Relaxed structures from a DFT study of a Si vacancy near the interface of Al2O3 on 4H-SiC(0001)

They can include metastable forms and reference structures, such as a clean host or a free molecule. Learned potentials proposed many of the starting structures, and made any amorphous part.

A periodic cell (Al50C75H4O81Si74, charge +1, net moment 1 μB), relaxed in r2SCAN:
284
Lattice="11.0974 0 0 -0.4268 11.0892 0 0.2194 0.2714 24.2736" pbc="T T T"
C 8.171 0.782 0.114
C 10.316 3.065 0.22
C 7.305 3.731 0.209
C 4.271 4.42 0.167
C 6.475 6.638 0.217
C 0.429 8.19 0.204
C 5.577 9.612 0.167
C 0.05 0.075 0.286
C 5.165 1.501 0.302
C 3.419 7.493 0.266
C 8.67 8.898 0.251
C 2.579 10.459 0.274
C 2.203 2.32 0.367
C 1.281 5.219 0.373
C 9.45 5.963 0.425
Si 6.476 0.25 0.786
Si 8.597 2.506 0.785
Si 5.598 3.254 0.831
Si 4.729 6.17 0.753
Si 6.883 8.383 0.774
Si 8.993 10.668 0.843
Si 0.449 1.825 0.877
Si 7.721 5.433 0.897
Si 1.694 6.999 0.86
Si 3.914 9.189 0.883
Si 0.865 9.881 0.876
Si 3.481 1.057 0.968
Si 2.628 4.038 0.994
Si 9.905 7.684 0.982
Si 10.694 4.725 1.05
C 6.462 0.283 2.707
C 8.591 2.509 2.723
C 5.594 3.253 2.742
C 4.726 6.207 2.695
C 6.899 8.424 2.697
C 9.02 10.655 2.744
C 3.463 1.046 2.813
C 0.483 1.791 2.775
C 2.608 4.01 2.842
C 7.723 5.457 2.787
C 1.741 6.953 2.772
C 9.873 7.693 2.84
C 3.883 9.188 2.758
C 0.908 9.911 2.771
C 10.707 4.729 2.885
Si 5.178 7.929 3.331
Si 1.748 0.545 3.407
Si 9.861 1.29 3.385
Si 6.883 2.012 3.352
Si 3.904 2.775 3.423
Si 8.985 4.221 3.431
Si 6.008 4.979 3.379
Si 3.038 5.745 3.406
Si 8.15 7.191 3.397
Si 2.182 8.678 3.399
Si 10.294 9.428 3.41
Si 7.312 10.149 3.35
Si 4.335 10.897 3.384
Si 0.901 3.498 3.456
Si 0.052 6.467 3.46
C 5.172 7.929 5.241
C 7.312 10.151 5.249
C 1.754 0.545 5.3
C 9.863 1.292 5.292
C 6.874 2.011 5.27
C 3.894 2.765 5.31
C 0.903 3.5 5.335
C 8.994 4.235 5.327
C 6.011 4.977 5.285
C 3.036 5.73 5.304
C 0.05 6.466 5.345
C 8.147 7.203 5.298
C 2.193 8.678 5.3
C 10.3 9.43 5.304
C 4.32 10.896 5.269
Si 6.453 0.274 5.874
Si 3.466 1.034 5.908
Si 0.474 1.772 5.931
Si 8.568 2.506 5.922
Si 5.606 3.247 5.911
Si 2.614 4 5.931
Si 10.711 4.733 5.946
Si 7.714 5.481 5.921
Si 4.744 6.214 5.908
Si 1.765 6.96 5.941
Si 9.853 7.706 5.925
Si 6.86 8.443 5.881
Si 3.916 9.17 5.885
Si 0.917 9.908 5.924
Si 9.011 10.654 5.904
C 6.402 0.093 7.78
C 3.466 1.035 7.799
C 0.479 1.768 7.821
C 8.538 2.49 7.821
C 5.615 3.217 7.808
C 2.614 3.994 7.822
C 10.708 4.735 7.834
C 7.708 5.52 7.812
C 4.744 6.203 7.808
C 1.781 6.976 7.833
C 9.822 7.723 7.811
C 6.723 8.573 7.79
C 4.091 9.222 7.802
C 0.956 9.893 7.817
C 9.019 10.655 7.799
C 5.598 9.66 7.984
Si 8.105 0.723 8.422
Si 5.184 1.457 8.408
Si 2.193 2.267 8.443
Si 10.269 2.984 8.438
Si 4.328 4.466 8.436
Si 9.422 5.994 8.442
Si 6.416 6.771 8.438
Si 3.524 7.48 8.442
Si 0.465 8.183 8.446
Si 8.507 8.962 8.425
Si 2.69 10.4 8.437
Si 10.746 11.121 8.433
Si 7.296 3.779 8.453
Si 1.339 5.229 8.458
C 8.092 0.737 10.329
C 5.182 1.494 10.293
C 10.258 2.97 10.325
C 4.329 4.464 10.339
C 9.444 6.003 10.316
C 6.434 6.743 10.338
C 0.468 8.161 10.343
C 8.518 8.953 10.319
C 10.742 11.101 10.324
C 2.201 2.267 10.36
C 7.31 3.802 10.377
C 1.333 5.207 10.368
C 3.491 7.462 10.353
C 2.665 10.406 10.355
Si 0.475 1.753 10.909
Si 8.534 2.493 10.904
Si 5.624 3.244 10.936
Si 10.682 4.725 10.941
Si 9.005 10.652 10.92
Si 6.398 0.273 11.022
Si 3.487 1.053 10.968
Si 2.62 3.993 10.957
Si 7.779 5.555 11.04
Si 4.755 6.198 10.957
Si 1.75 6.927 10.97
Si 9.839 7.718 10.967
Si 3.916 9.162 11.015
Si 0.926 9.861 10.96
Si 6.871 8.408 11.062
H 0.506 1.708 12.383
H 4.734 6.174 12.447
O 10.567 4.685 12.524
O 6.179 0.269 12.626
O 3.636 1.135 12.641
O 8.415 2.414 12.56
O 5.601 3.16 12.604
O 2.769 4.008 12.638
O 1.837 6.878 12.63
O 9.726 7.914 12.615
O 6.878 8.307 12.647
O 3.811 9.246 12.644
O 0.915 9.664 12.599
O 9.065 10.737 12.551
O 7.971 5.747 12.664
Al 4.24 10.821 13.521
Al 3.98 2.875 13.591
Al 8.111 7.437 13.591
Al 9.38 4.133 13.691
Al 1.966 8.463 13.718
Al 10.163 9.443 13.715
Al 9.566 1.06 13.754
Al 6.914 2.396 13.786
Al 2.557 5.419 13.947
O 10.331 2.637 14.128
O 10.509 11.14 14.388
O 7.96 1.04 14.611
O 5.138 1.926 14.64
O 7.753 3.799 14.585
O 8.688 8.925 14.628
O 2.708 10.149 14.599
O 3.936 4.388 14.737
O 2.863 7.084 14.738
O 2.066 1.736 14.842
O 0.443 8.732 14.785
Al 1.117 11.109 14.88
O 1.258 4.574 14.962
Al 0.711 2.83 15.057
O 9.767 5.266 15.055
O 5.163 10.444 15.145
O 7.612 6.832 15.251
Al 7.931 5.152 15.751
Al 6.689 11.183 15.787
Al 0.136 5.514 15.997
Al 3.833 9.616 16.082
Al 8.141 8.396 16.241
Al 4.75 1.395 16.27
Al 4.449 4.411 16.427
Al 2.842 7.172 16.503
O 10.964 2.401 16.62
Al 0.37 8.625 16.623
O 0.594 10.712 16.606
O 6.248 4.39 16.749
O 0.982 6.9 16.654
O 4.53 8.003 16.83
O 2.312 8.898 16.843
O 6.41 1.392 16.896
O 7.37 10.021 16.906
O 3.474 11.132 17.016
O 4.062 2.793 17.145
O 9.7 8.465 17.156
O 8.895 5.075 17.32
O 3.258 5.542 17.27
Al 0.236 0.971 17.582
O 0.351 4.708 17.64
Al 6.857 2.955 17.705
O 7.289 7.447 17.72
Al 10.043 3.578 17.753
Al 1.922 10.464 17.852
O 8.538 2.633 18.089
Al 5.626 7.779 18.217
O 1.857 1.121 18.372
Al 1.881 5.182 18.421
Al 8.647 6.488 18.369
O 9.66 11.219 18.54
Al 3.288 2.135 18.593
O 0.58 9.08 18.605
Al 7.118 10.314 18.691
O 5.538 9.487 18.884
Al 9.899 9.091 18.987
O 10.654 2.596 19.209
O 2.385 3.573 19.211
O 2.689 10.014 19.348
Al 9.152 1.459 19.399
O 6.161 3.464 19.356
O 9.828 7.247 19.426
O 7.372 0.817 19.549
O 4.609 1.191 19.468
O 5.356 6.459 19.518
O 8.18 9.296 19.612
O 1.691 6.449 19.682
Al 4.304 10.471 19.674
O 8.135 5.511 19.766
Al 1.781 8.427 19.826
Al 6.474 5.12 19.948
Al 1.018 2.841 20.112
Al 5.921 2.049 20.455
O 3.389 8.142 20.589
Al 9.436 6.287 20.927
O 10.205 9.707 20.934
O 1.522 1.365 21.031
Al 4.419 6.897 21.066
O 9.624 1.171 21.196
O 0.669 4.184 21.178
Al 1.503 5.815 21.428
Al 8.52 9.184 21.407
O 4.515 10.334 21.435
Al 11.159 0.264 21.483
O 1.366 9.087 21.513
O 4.422 2.555 21.596
O 3.417 5.471 21.597
O 11.023 6.843 21.738
O 8.284 7.396 21.714
O 7.206 2.339 21.788
O 6.444 5.145 21.782
O 5.729 7.883 21.852
O 9.248 4.689 22.015
Al 3.026 9.331 22.034
O 7.276 10.364 21.961
Al 2.984 1.438 22.12
Al 8.265 0.946 22.375
Al 7.657 3.956 22.517
Al 0 8.518 22.528
Al 5.76 9.603 22.476
Al 3.935 4.063 22.608
Al 6.883 6.784 22.564
Al 10.841 4.196 22.732
O 2.751 10.956 23.025
O 0.395 0.357 23.136
O 3.506 8.024 23.109
O 9.375 9.15 23.11
O 2.597 2.816 23.166
O 1.226 5.248 23.218
H 5.359 1.768 23.482
H 9.722 6.281 23.611

A periodic cell (Al50C75H4O81Si74, net moment 2 μB), relaxed in r2SCAN:
284
Lattice="11.0974 0 0 -0.4268 11.0892 0 0.2194 0.2714 24.2736" pbc="T T T"
C 8.182 0.781 0.125
C 10.33 3.066 0.224
C 7.319 3.733 0.214
C 4.291 4.429 0.188
C 6.491 6.644 0.229
C 0.446 8.193 0.211
C 5.59 9.613 0.188
C 0.065 0.073 0.298
C 5.181 1.505 0.322
C 3.437 7.504 0.299
C 8.683 8.898 0.265
C 2.597 10.463 0.303
C 2.22 2.324 0.382
C 1.298 5.225 0.382
C 9.466 5.965 0.428
Si 6.49 0.251 0.811
Si 8.609 2.505 0.795
Si 4.75 6.183 0.786
Si 6.898 8.387 0.799
Si 0.465 1.826 0.884
Si 5.617 3.257 0.853
Si 7.737 5.435 0.906
Si 1.712 7.005 0.88
Si 3.937 9.192 0.927
Si 0.884 9.881 0.895
Si 9.007 10.667 0.859
Si 3.499 1.061 0.992
Si 2.645 4.045 1.007
Si 9.922 7.684 0.992
Si 10.712 4.726 1.056
C 6.478 0.281 2.732
C 8.603 2.506 2.732
C 4.757 6.224 2.737
C 6.927 8.427 2.725
C 3.484 1.048 2.835
C 0.503 1.792 2.777
C 5.615 3.254 2.763
C 7.744 5.457 2.794
C 1.769 6.961 2.789
C 9.897 7.69 2.846
C 3.918 9.187 2.808
C 0.935 9.908 2.789
C 9.036 10.654 2.759
C 2.63 4.019 2.852
C 10.728 4.727 2.885
Si 1.766 0.547 3.422
Si 9.88 1.293 3.393
Si 6.897 2.004 3.386
Si 3.922 2.78 3.443
Si 9.006 4.218 3.436
Si 6.031 4.982 3.402
Si 3.064 5.752 3.429
Si 8.175 7.189 3.415
Si 5.229 7.946 3.413
Si 2.216 8.682 3.441
Si 10.315 9.427 3.421
Si 7.327 10.15 3.389
Si 4.356 10.9 3.428
Si 0.923 3.5 3.462
Si 0.081 6.463 3.464
C 1.766 0.548 5.309
C 9.884 1.299 5.287
C 6.879 1.995 5.312
C 3.908 2.771 5.324
C 0.927 3.5 5.336
C 9.019 4.22 5.321
C 6.035 4.982 5.299
C 3.071 5.741 5.319
C 0.095 6.453 5.334
C 8.199 7.178 5.306
C 2.238 8.686 5.347
C 10.317 9.425 5.305
C 7.328 10.165 5.286
C 4.331 10.904 5.31
C 5.26 7.962 5.372
Si 3.47 1.045 5.934
Si 0.487 1.777 5.939
Si 8.581 2.497 5.935
Si 5.616 3.256 5.933
Si 2.632 4.01 5.946
Si 10.733 4.726 5.946
Si 7.745 5.46 5.925
Si 4.778 6.228 5.947
Si 9.903 7.682 5.913
Si 0.927 9.91 5.938
Si 9.03 10.67 5.905
Si 6.447 0.255 5.963
Si 1.795 6.961 5.959
Si 7.027 8.455 6.035
Si 3.963 9.196 5.99
C 3.44 1.056 7.814
C 0.468 1.769 7.821
C 8.54 2.467 7.821
C 5.601 3.257 7.817
C 2.61 4.003 7.831
C 10.72 4.721 7.827
C 7.749 5.435 7.799
C 4.742 6.216 7.822
C 1.791 6.976 7.84
C 9.874 7.675 7.776
C 0.906 9.903 7.815
C 8.997 10.66 7.778
C 6.34 0.143 7.89
C 4.024 9.279 7.915
Si 8.521 8.899 8.253
Si 8.088 0.725 8.446
Si 5.142 1.532 8.441
Si 10.263 2.979 8.439
Si 9.436 5.966 8.431
Si 0.47 8.181 8.447
Si 10.706 11.124 8.431
Si 2.171 2.281 8.454
Si 7.302 3.746 8.462
Si 4.317 4.491 8.456
Si 1.335 5.233 8.465
Si 6.461 6.636 8.451
Si 3.514 7.492 8.481
Si 2.599 10.436 8.471
C 5.276 9.956 8.587
C 5.493 9.722 10.132
C 8.499 8.931 10.175
C 8.085 0.783 10.328
C 5.139 1.573 10.304
C 10.246 2.985 10.321
C 4.301 4.494 10.349
C 9.426 5.997 10.299
C 6.425 6.695 10.319
C 0.446 8.168 10.335
C 10.689 11.111 10.31
C 2.167 2.283 10.368
C 7.301 3.798 10.378
C 1.304 5.209 10.37
C 3.431 7.45 10.366
C 2.562 10.441 10.366
Si 6.363 0.299 10.934
Si 0.442 1.755 10.903
Si 8.53 2.5 10.898
Si 5.599 3.276 10.929
Si 10.659 4.731 10.938
Si 9.796 7.732 10.895
Si 6.807 8.453 10.85
Si 3.844 9.186 10.918
Si 8.948 10.642 10.861
Si 3.459 1.073 10.973
Si 2.597 4.006 10.956
Si 7.751 5.557 11.024
Si 4.733 6.225 10.957
Si 1.718 6.927 10.966
Si 0.867 9.884 10.951
H 0.467 1.697 12.379
H 4.717 6.201 12.45
O 10.536 4.683 12.523
O 9.658 7.951 12.544
O 6.84 8.389 12.466
O 9.039 10.718 12.502
O 6.157 0.283 12.561
O 8.421 2.425 12.563
O 5.599 3.197 12.602
O 2.753 4.015 12.639
O 7.921 5.782 12.644
O 1.791 6.875 12.631
O 3.79 9.261 12.567
O 0.854 9.678 12.597
O 3.621 1.158 12.652
Al 4.245 10.799 13.444
Al 8.005 7.497 13.485
Al 4.005 2.902 13.564
Al 9.534 1.047 13.713
Al 9.369 4.1 13.687
Al 1.939 8.462 13.687
Al 10.114 9.442 13.655
Al 6.895 2.393 13.765
Al 2.532 5.416 13.934
O 10.315 2.615 14.138
O 10.452 11.121 14.379
O 7.936 1.036 14.591
O 5.148 1.972 14.642
O 7.736 3.798 14.576
O 8.624 8.944 14.576
O 2.682 10.108 14.568
O 3.915 4.394 14.732
O 2.842 7.078 14.727
O 0.405 8.732 14.759
Al 1.069 11.055 14.843
O 2.017 1.677 14.874
O 1.244 4.549 14.964
Al 0.694 2.8 15.062
O 9.753 5.247 15.051
O 5.13 10.461 15.112
O 7.58 6.848 15.197
Al 7.931 5.174 15.708
Al 6.666 11.178 15.763
Al 0.122 5.497 15.985
Al 3.798 9.612 16.039
Al 4.728 1.383 16.241
Al 8.121 8.39 16.194
Al 4.426 4.397 16.418
Al 2.82 7.163 16.487
O 10.945 2.393 16.638
O 0.956 6.892 16.636
Al 0.344 8.616 16.588
O 0.565 10.673 16.593
O 6.215 4.384 16.749
O 4.511 8.004 16.813
O 2.287 8.884 16.825
O 6.387 1.378 16.892
O 7.344 10.014 16.888
O 3.449 11.12 16.995
O 4.034 2.775 17.133
O 9.677 8.463 17.132
O 8.865 5.073 17.306
O 3.237 5.535 17.265
Al 0.22 0.935 17.549
O 0.327 4.706 17.641
Al 6.838 2.951 17.685
O 7.274 7.44 17.697
Al 10.021 3.573 17.756
Al 1.906 10.436 17.836
O 8.516 2.625 18.086
Al 5.614 7.777 18.191
O 1.83 1.088 18.367
Al 1.864 5.168 18.414
Al 8.629 6.483 18.354
O 9.64 11.223 18.532
Al 3.262 2.109 18.576
O 0.566 9.073 18.611
Al 7.109 10.311 18.675
O 5.532 9.476 18.883
Al 9.884 9.081 18.972
O 10.617 2.623 19.243
O 2.363 3.552 19.199
O 2.698 9.976 19.322
Al 9.141 1.461 19.403
O 6.154 3.457 19.354
O 9.815 7.243 19.411
O 4.588 1.181 19.472
O 5.352 6.459 19.51
O 7.357 0.809 19.554
O 8.171 9.296 19.606
O 1.689 6.436 19.679
Al 4.299 10.463 19.671
O 8.129 5.511 19.762
Al 1.769 8.427 19.835
Al 6.469 5.113 19.942
Al 1.001 2.837 20.119
Al 5.92 2.04 20.449
O 3.356 8.12 20.633
Al 9.435 6.289 20.918
O 10.195 9.7 20.935
O 1.523 1.365 21.042
Al 4.426 6.891 21.058
O 9.621 1.151 21.203
O 0.683 4.183 21.194
Al 1.515 5.814 21.429
Al 8.513 9.183 21.405
O 4.509 10.319 21.434
Al 11.163 0.251 21.491
O 1.359 9.126 21.522
O 4.434 2.551 21.606
O 3.43 5.465 21.604
O 11.032 6.853 21.727
O 8.283 7.394 21.712
O 7.213 2.336 21.788
O 6.446 5.141 21.783
O 5.729 7.874 21.855
O 9.255 4.694 22.015
O 7.267 10.356 21.972
Al 2.992 1.44 22.132
Al 3.021 9.331 22.059
Al 8.265 0.938 22.385
Al 7.664 3.953 22.519
Al 0 8.524 22.536
Al 5.75 9.594 22.493
Al 3.957 4.064 22.623
Al 6.886 6.782 22.573
Al 10.849 4.207 22.741
O 2.774 10.962 23.05
O 0.403 0.337 23.145
O 3.532 8.05 23.146
O 9.374 9.142 23.118
O 2.618 2.821 23.18
O 1.234 5.266 23.224
H 5.375 1.77 23.501
H 9.735 6.286 23.614

A periodic cell (Al50C75H4O81Si74, charge -4), relaxed in r2SCAN:
284
Lattice="11.0974 0 0 -0.4268 11.0892 0 0.2194 0.2714 24.2736" pbc="T T T"
C 8.166 0.778 0.114
C 10.318 3.062 0.211
C 7.302 3.728 0.2
C 4.268 4.424 0.165
C 6.474 6.639 0.215
C 0.429 8.188 0.198
C 5.573 9.611 0.17
C 0.045 0.073 0.284
C 5.162 1.5 0.304
C 3.421 7.496 0.267
C 8.668 8.895 0.254
C 2.575 10.459 0.279
C 2.199 2.319 0.375
C 1.282 5.221 0.371
C 9.449 5.961 0.414
Si 6.471 0.248 0.818
Si 8.596 2.503 0.797
Si 5.594 3.253 0.847
Si 4.729 6.175 0.778
Si 6.88 8.384 0.804
Si 0.446 1.822 0.894
Si 7.72 5.431 0.907
Si 1.697 6.998 0.874
Si 3.914 9.189 0.91
Si 0.86 9.882 0.888
Si 8.989 10.664 0.865
Si 3.481 1.055 0.985
Si 2.626 4.039 1.009
Si 9.904 7.682 0.994
Si 10.695 4.725 1.057
C 6.46 0.283 2.716
C 8.595 2.507 2.708
C 5.59 3.259 2.733
C 4.727 6.213 2.699
C 6.899 8.423 2.705
C 9.011 10.652 2.747
C 3.463 1.045 2.817
C 0.481 1.79 2.774
C 2.609 4.013 2.843
C 7.723 5.453 2.774
C 1.743 6.951 2.762
C 9.877 7.693 2.829
C 3.879 9.191 2.766
C 0.902 9.914 2.762
C 10.708 4.728 2.875
Si 1.749 0.543 3.43
Si 9.856 1.286 3.407
Si 6.884 2.021 3.375
Si 3.907 2.774 3.446
Si 8.985 4.22 3.445
Si 6.01 4.984 3.402
Si 3.041 5.75 3.43
Si 8.155 7.186 3.421
Si 5.178 7.939 3.389
Si 2.174 8.679 3.425
Si 10.289 9.427 3.434
Si 7.303 10.147 3.406
Si 4.336 10.895 3.438
Si 0.901 3.498 3.471
Si 0.053 6.468 3.475
C 6.878 2.032 5.241
C 1.753 0.544 5.303
C 9.861 1.287 5.292
C 3.897 2.768 5.313
C 0.907 3.498 5.332
C 9.003 4.232 5.315
C 6.014 4.991 5.285
C 3.042 5.735 5.307
C 0.056 6.461 5.335
C 8.16 7.193 5.274
C 5.171 7.944 5.27
C 2.174 8.677 5.278
C 10.289 9.428 5.305
C 7.299 10.151 5.277
C 4.319 10.898 5.294
Si 3.476 1.028 5.946
Si 0.472 1.767 5.946
Si 8.563 2.506 5.944
Si 5.617 3.258 5.937
Si 2.622 4.005 5.948
Si 7.725 5.487 5.944
Si 4.755 6.241 5.948
Si 8.986 10.644 5.943
Si 6.449 0.291 5.984
Si 10.713 4.735 5.957
Si 1.766 6.968 5.966
Si 9.852 7.698 5.952
Si 6.868 8.436 6.001
Si 3.902 9.177 6.004
Si 0.907 9.9 5.951
C 6.467 0.427 7.749
C 3.463 1.042 7.811
C 0.479 1.772 7.819
C 8.593 2.511 7.822
C 5.594 3.288 7.814
C 2.616 3.999 7.821
C 10.721 4.73 7.827
C 7.736 5.458 7.818
C 4.751 6.238 7.82
C 1.766 6.928 7.838
C 9.891 7.704 7.821
C 6.964 8.338 7.772
C 3.761 9.146 7.778
C 0.886 9.919 7.824
C 8.989 10.651 7.81
Si 8.073 0.753 8.421
Si 5.214 1.495 8.408
Si 2.202 2.263 8.435
Si 10.28 2.999 8.426
Si 7.315 3.761 8.438
Si 4.336 4.52 8.427
Si 1.331 5.227 8.447
Si 9.434 5.988 8.438
Si 3.496 7.517 8.441
Si 0.489 8.176 8.441
Si 8.509 8.913 8.436
Si 2.655 10.375 8.436
Si 10.696 11.12 8.425
Si 6.473 6.768 8.452
C 8.12 0.781 10.342
C 5.178 1.555 10.303
C 10.277 2.99 10.313
C 4.325 4.496 10.327
C 9.462 5.994 10.322
C 8.566 8.928 10.341
C 10.716 11.119 10.315
C 2.196 2.28 10.354
C 7.326 3.786 10.366
C 1.333 5.207 10.358
C 6.473 6.701 10.374
C 3.461 7.452 10.361
C 0.491 8.166 10.351
C 2.607 10.424 10.369
C 5.582 9.678 10.761
Si 3.497 1.058 10.932
Si 0.473 1.758 10.886
Si 8.558 2.489 10.867
Si 5.615 3.268 10.893
Si 2.628 4.004 10.921
Si 10.703 4.724 10.938
Si 4.763 6.232 10.936
Si 1.77 6.925 10.945
Si 9.857 7.726 10.943
Si 0.908 9.896 10.934
Si 8.98 10.645 10.891
Si 6.407 0.288 11.003
Si 7.787 5.526 11.027
Si 3.91 9.178 10.972
Si 6.841 8.443 11.065
H 0.498 1.709 12.367
H 4.691 6.168 12.437
O 10.626 4.636 12.53
O 9.087 10.724 12.548
O 3.632 1.163 12.64
O 8.461 2.453 12.555
O 5.606 3.249 12.583
O 2.771 4.018 12.621
O 1.829 6.855 12.633
O 9.797 7.86 12.624
O 0.841 9.718 12.606
O 6.238 0.608 12.71
O 8.088 5.588 12.691
O 6.99 8.15 12.663
O 3.596 9.231 12.68
Al 4.264 10.845 13.411
Al 4.048 2.947 13.515
Al 9.3 4.097 13.577
Al 8.213 7.352 13.564
Al 2.049 8.517 13.613
Al 10.18 9.445 13.639
Al 9.569 1.051 13.732
Al 6.873 2.254 13.654
Al 2.548 5.455 13.869
O 10.31 2.629 14.141
O 10.458 11.123 14.442
O 8.001 1.011 14.64
O 7.709 3.711 14.599
O 8.765 8.867 14.633
O 5.104 2.004 14.659
O 3.925 4.43 14.714
O 2.88 7.097 14.727
O 2.706 10.19 14.656
O 0.5 8.783 14.765
Al 1.076 11.034 14.849
O 1.991 1.66 14.945
Al 0.689 2.81 15.033
O 1.273 4.554 14.954
O 9.752 5.207 15.031
O 5.141 10.485 15.136
O 7.65 6.793 15.263
Al 7.953 5.092 15.686
Al 6.684 11.182 15.774
Al 0.131 5.488 15.938
Al 3.801 9.628 16.047
Al 4.711 1.365 16.221
Al 8.156 8.366 16.202
Al 4.421 4.386 16.388
Al 2.832 7.161 16.468
O 10.936 2.399 16.642
O 0.957 6.888 16.615
Al 0.366 8.62 16.565
O 0.57 10.639 16.626
O 6.196 4.385 16.775
O 4.529 8.007 16.817
O 6.369 1.365 16.903
O 2.31 8.871 16.882
O 7.356 9.999 16.894
O 4.027 2.77 17.129
O 3.47 11.115 17.066
O 9.701 8.451 17.164
O 8.864 5.043 17.309
O 3.24 5.536 17.266
Al 0.213 0.921 17.505
O 0.323 4.712 17.623
Al 6.821 2.941 17.664
Al 10.013 3.57 17.736
O 7.282 7.442 17.726
Al 1.905 10.431 17.862
O 8.499 2.618 18.075
Al 5.616 7.773 18.195
Al 8.627 6.455 18.342
O 1.809 1.099 18.366
Al 1.857 5.173 18.391
O 9.638 11.249 18.524
Al 3.252 2.104 18.557
O 0.572 9.057 18.64
Al 7.118 10.302 18.672
O 5.536 9.474 18.89
Al 9.896 9.041 18.975
O 2.354 3.554 19.186
O 10.579 2.665 19.26
Al 9.129 1.472 19.388
O 6.146 3.449 19.354
O 9.81 7.21 19.411
O 2.669 10.019 19.379
O 7.353 0.798 19.549
O 4.578 1.188 19.48
O 5.347 6.453 19.515
O 8.185 9.292 19.606
O 1.682 6.43 19.677
Al 4.297 10.47 19.661
O 8.119 5.493 19.756
Al 1.776 8.411 19.832
Al 6.458 5.104 19.934
Al 0.986 2.839 20.096
Al 5.903 2.042 20.45
O 3.385 8.127 20.582
Al 9.421 6.267 20.916
O 10.202 9.701 20.928
O 1.499 1.368 21.025
Al 4.421 6.891 21.07
O 9.599 1.152 21.191
O 0.676 4.176 21.185
Al 1.499 5.805 21.425
Al 8.519 9.179 21.406
O 4.519 10.317 21.426
Al 11.138 0.26 21.48
O 1.363 9.054 21.522
O 4.409 2.555 21.599
O 3.417 5.462 21.589
O 11.009 6.833 21.723
O 8.276 7.385 21.698
O 7.196 2.331 21.78
O 6.443 5.14 21.772
O 5.735 7.875 21.841
O 9.245 4.677 22.001
Al 3.022 9.331 22.036
O 7.268 10.351 21.958
Al 2.963 1.442 22.122
Al 8.253 0.935 22.389
Al 7.65 3.947 22.521
Al -0.004 8.501 22.547
Al 5.753 9.592 22.492
Al 3.924 4.061 22.625
Al 6.882 6.778 22.573
Al 10.843 4.199 22.74
O 2.743 10.957 23.009
O 0.377 0.355 23.128
O 3.524 8.025 23.101
O 9.367 9.135 23.102
O 2.583 2.819 23.163
O 1.228 5.258 23.208
H 5.358 1.758 23.484
H 9.72 6.281 23.601
